- orthorhombic GaB2P3 (Imm2): GGA-PBEsol (remark: without LO-TO splitting) maximum zone-center phonon frequency (no LO-TO splitting) 742 cm⁻¹
- orthorhombic Co2C (dicobalt carbide) (Pnnm): GGA-PBEsol (remark: without LO-TO splitting) maximum zone-center phonon frequency (no LO-TO splitting) 710 cm⁻¹
- tetragonal AlP (aluminum monophosphide) (P4_2/mnm): SG4 (remark: without LO-TO splitting) maximum zone-center phonon frequency (no LO-TO splitting) 463 cm⁻¹
- tetragonal MgTeO4 (I-4): MACE-MPA-0+D3(BJ) (machine-learned potential) (remark: without LO-TO splitting) maximum zone-center phonon frequency (no LO-TO splitting) 806 cm⁻¹
- cubic ZnZrRuRh (F-43m): GGA-PBEsol (remark: without LO-TO splitting) maximum zone-center phonon frequency (no LO-TO splitting) 194 cm⁻¹
- orthorhombic Zr5Al (Cmmm): PET-OMat-S (machine-learned potential) (remark: without LO-TO splitting) maximum zone-center phonon frequency (no LO-TO splitting) 237 cm⁻¹
- triclinic Hg2InAlI4 (P1), biaxially strained by +0.75% in the (001) plane: HSE (remark: without LO-TO splitting) maximum zone-center phonon frequency (no LO-TO splitting) 337 cm⁻¹
- hexagonal Zn3Ag3Al2 (P-62m): PET-OMAD-S (machine-learned potential) (remark: without LO-TO splitting) maximum zone-center phonon frequency (no LO-TO splitting) 276 cm⁻¹
- tetragonal Cs5AgO2Te (P4/mmm): r²SCAN (remark: without LO-TO splitting) maximum zone-center phonon frequency (no LO-TO splitting) 508 cm⁻¹
- orthorhombic Ga2Al2As3P (Cmm2): r²SCAN (remark: without LO-TO splitting) maximum zone-center phonon frequency (no LO-TO splitting) 409 cm⁻¹
- rhombohedral FrPtF6 (R-3m), biaxially strained by -1% in the (0001) plane: GGA-PBEsol (remark: without LO-TO splitting) maximum zone-center phonon frequency (no LO-TO splitting) 625 cm⁻¹
- monoclinic Mg2CoZn2Hg (C2/m): HSE (remark: without LO-TO splitting) maximum zone-center phonon frequency (no LO-TO splitting) 281 cm⁻¹